At the DFT (r2SCAN) level, a Re$_\text{Cu}$ center in Heusler TiCu$_{2}$Al (dopant: Re, 25%) shows a density of states within about 0.4 eV of the Fermi level of 0.496 states/eV per atom.

At the DFT (PBEsol) level, a neutral Vac$_\text{Al}$ center in W$_{5}$MoAl$_{2}$ in P$\bar{4}$m2 (32 atoms per supercell) shows a density of states within about 0.4 eV of the Fermi level of 0.372 states/eV per atom.

According to HISS, a neutral Cu$_\text{i}$ center in NbWS$_{2}$Se$_{2}$ in Cm (24 atoms per supercell) has a density of states within about 0.4 eV of the Fermi level of 0.236 states/eV per atom.

According to AM05, A15 Nb$_{3}$Al has a density of states within about 0.4 eV of the Fermi level of 1.290 states/eV per atom.

At the DFT (r2SCAN) level, Nb$_{3}$V$_{2}$Ru$_{3}$ in Amm2 shows a density of states within about 0.4 eV of the Fermi level of 0.862 states/eV per atom and an energy of mixing from V5Ru3 and Nb5Ru3 in the Cmmm structure of 32.88 meV/atom.

At the DFT (r2SCAN) level, a Pd$_\text{Pt}$ center in RhPt$_{2}$ZnO$_{6}$ in Cmmm (1 of 6 replaced) shows a density of states within about 0.4 eV of the Fermi level of 0.190 states/eV per atom and a spin polarisation near the Fermi level of -44.60 %.

According to r2SCAN+SOC, a Pd$_\text{Pt}$ center (next to 1 Al, 7 Pt and 4 Zn) in Pt$_{5}$Zn$_{2}$Al in Pbam (1 of 20 replaced) has a density of states within about 0.4 eV of the Fermi level of 0.360 states/eV per atom.

According to TASK, a Pt$_\text{Cu}$ center (site 2 of 5) in Cu$_{5}$Al$_{11}$ in P4mm (dopant: Pt, 10%) has a density of states within about 0.4 eV of the Fermi level of 0.312 states/eV per atom.